Computed values

## orthorhombic Ni₂Si (dinickel silicide) (Pnma, #62), diffusion of interstitial Ar, at the rate-limiting saddle point for three-dimensional migration, Ar adjacent to 4 Ni and 2 Si, host Si shifted off the lattice sites, while at equilibrium Ar replaces one Si and pushes it out
r²SCAN results
QTAIM atomic charge q(Ar): -0.28 e
Bader atomic volume of argon: 12.9 Å3

## IrAl (Pm-3m), interstitial Ar, most stable site, Ar next to 4 Al and 2 Ir
r²SCAN results
remark: the real crystal is probably full of vacancies, unlike this ideal one
QTAIM atomic charge q(Ar): -0.46 e
Bader atomic volume of argon: 12.6 Å3

## Ni2Al3 (P-3m1), Ar migration by the interstitial mechanism, at the highest saddle for diffusion in three dimensions, Ar next to 4 Al and 3 Ni, host Ni/Al displaced off the lattice sites
r²SCAN results
QTAIM atomic charge q(Ar): -0.22 e
Bader atomic volume of argon: 17.8 Å3

## amorphous MgAl2O4, one Ar atom, at one cell's lowest site, centred 2.61 Å from the nearest atom of the undisturbed glass, closest contact Ar to O 2.78 Å, at rest
r2SCAN+rVV10 results
remark: a learned potential made the glass
Bader topological charge of Ar: -0.04 e
largest single-atom displacement of the glass network: 0.19 Å
strain energy of the glass network: 0.13 eV